monoclinic Ga3AlPAs2Sb in Cm
functional: HSEsol
calculated VBM–CBM gap: 1.1 eV

trigonal ZnCdMgO3 in P3m1
functional: HSE06@PBE
calculated VBM–CBM gap: 2.5 eV

orthorhombic NbTiSi4 in Amm2, neutral niobium-on-silicon antisite (site 4 of 4), 30-atom cell, from the pure elements
functional: PET-OMAD-S (machine-learned potential)
ΔEf: 1.6 eV

Mg5ZnO6 in C2/m, (100) surface, 6.3 Å film
functional: GGA-PBE
remark: doubtful: it includes the strain energy of another functional's geometry
surface energy γ: 1.0 J/m²

tetragonal Sr3RbAsSe2 in P4/mmm, tin incorporated on the arsenic sublattice, 1 in 4
functional: PBE+D3(BJ)
density of states within about 0.4 eV of the Fermi energy: 0.329 states/eV per atom

monoclinic Ba4Rb3CsI12 in Pm
functional: GGA-PBEsol
crystallographic density Dx: 4.446 g/cm³
nearest-neighbor distance averaged over all atoms: 3.466 Å
unit-cell edge length a: 9.087 Å
lattice parameter b: 5.161 Å
length of lattice vector c: 19.61 Å
β (conventional cell): 90.53 deg

delafossite CoPdO2
functional: r2SCAN+rVV10
density of states within about 0.4 eV of the Fermi energy: 0.171 states/eV per atom

tetragonal MgF2, (1 0 1) facet, 7.7 Å film
functional: HSE06@PBE
conduction band minimum below the vacuum level: 1.9 eV

Zr2CN in R-3m, (11-20) surface, 6.5 Å film
functional: GGA-PBE
vacuum work function: 3.2 eV

orthorhombic PtNiFe4Co6 in Fmm2
functional: GGA-PBEsol
density of states within about 0.4 eV of the Fermi energy: 1.162 states/eV per atom
degree of spin polarisation around EF: -41.55 %
maximum local spin moment: 2.568 μ_B
enthalpy of mixing ΔH_mix from the Pmm2 end members Co3Fe2Ni and Co3Fe2Pt: -3.832 meV per atom

CaC2-II, (0 1 0) facet, 8.2 Å film
functional: PET-OMat-S (machine-learned potential)
surface energy γ: 0.9 J/m²

WSi2, (001) film, about 12 Å thick, with As for the outermost Si
functional: PBE+SOC
vacuum work function: 4.9 eV